r²SCAN+rVV10 gives the reaction Zr* + 4 F* + 2 pyridine(g) → ZrF4(py)2(g) (py = pyridine) at the added Zr atom (originally bonded to 6 F) on β-phase ZrF₄(100) with a single added ZrF₄ unit (1.54 nm² cell) (remark: not checked against measurements) an overall reaction energy per atom removed of -0.12 eV.
rev-vdW-DF2//r²SCAN+rVV10 gives the reaction Hf* + 4 F* + Hhfac(g) → Hf vacancy + HfF3(hfac)(g) + HF(g) at a top Hf atom (originally bonded to 6 F) on HfF₄(100) (1.52 nm² cell) (remark: r2SCAN+rVV10 missed its lab check on which materials etch) an overall reaction energy per atom removed of 2.68 eV.
r²SCAN+rVV10 predicts that the reaction Al* + 3 F* + 2 CH3SH(g) → Al vacancy + AlF(SCH3)2(g) + 2 HF(g) at a top Al atom (originally bonded to 5 F) on 5-coordinate surface site on α-AlF₃(011̄2) (1.92 nm² cell) (remark: this method missed its lab check on which materials etch) has an overall reaction energy per atom removed of 7.18 eV.
ωB97M-V//r²SCAN+rVV10 predicts that the reaction Zr* + 4 F* + H(Me2amd)(g) → Zr vacancy + ZrF3(Me2amd)(g) + HF(g) (Me2amd = N,N'-dimethylacetamidinate) at a top Zr atom (originally bonded to 6 F) on ZrF₄ (β polymorph), (100) surface (1.54 nm² cell) (remark: r2SCAN+rVV10 missed its lab check on which materials etch) has an overall reaction energy per atom removed of 3.76 eV.
rev-vdW-DF2//r²SCAN+rVV10 gives the reaction Al* + 3 F* + 3 HCOOH(g) → Al vacancy + Al(HCOO)3(g) + 3 HF(g) at a top Al atom (originally bonded to 3 F and 3 O) on fluorinated α-phase Al₂O₃(0001) with 10.2 F per square nanometre (in a rebuilt form of the surface, 1.37 nm² cell) (remark: r2SCAN+rVV10 missed its lab check on which materials etch; the starting site has a lower form; the surface has many rebuilt forms, and lower ones may exist) an overall reaction energy per atom removed of 4.04 eV.
RPBE//r²SCAN+rVV10 gives the reaction Hf* + 4 Cl* + 2 pyridine(g) → Hf vacancy + HfCl4(py)2(g) (py = pyridine) at a top Hf atom (originally bonded to 4 O and 3 Cl) on Cl-covered monoclinic HfO₂(1̄11), 9.2 Cl atoms/nm² (1.31 nm² cell) (remark: not checked against measurements; includes the strain of a crowded layer; may include a rearrangement of the surface) an overall reaction energy per atom removed of -3.30 eV.